Simulation summary

Formula; Symmetry; Case; Functional; Remark; Result
Ti3Zn2N; P4132; (001) surface, 5.1 Å film; HSE06; -; calculated band-gap energy 0.0 eV
ScAsTe; P4/nmm; neutral tellurium vacancy (VTe), 24-atom supercell, elemental reference states; r²SCAN+SOC; doubtful: it includes the strain energy of another functional's geometry; E_f 1.5 eV
CsCl2 (cesium chloride); I4/mmm; barium replacing cesium (BaCs), 1-in-10 replacement; LDA; doubtful: it includes the strain energy of another functional's geometry; substitutional energy -2.4 eV
Ru2CoNiGe4 (ruthenium cobalt nickel germanide); Cm; (010)-oriented surface, 9.3 Å thick layer; BEEF-vdW; -; E_vac − EF 4.9 eV
Li3ScB2O6; P21/c; arsenic replacing oxygen (AsO) (site 3 of 3), 1-in-24 replacement; LDA; -; "M_tot per cell 1 μB; max. atomic spin moment ms 0.596 μB"
Hf-Ir-Pd compound Hf2IrPd; Cmcm; (010)-oriented surface, 9.6 Å thick layer; N12; doubtful: it includes the strain energy of another functional's geometry; specific surface energy 2.1 J/m^2
Ag-Au-Al compound Ag5Au3Al6; Amm2; -; SevenNet-0 (machine-learned potential); -; ΔHf -0.2 eV per atom
MoInO4 (molybdenum indium oxide); I41md; -; MACE-MPA-0 (machine-learned potential); -; "C44 62.44 GPa; frequency of the highest optical mode at Γ in the computed cell 691.6 cm-1; Poisson's ratio (Voigt–Reuss–Hill average) 0.348; polycrystalline longitudinal sound velocity 6.622 km s⁻¹; transverse sound velocity vt of the polycrystalline aggregate 3.199 km s⁻¹; θD from the mean sound velocity 459.5 K"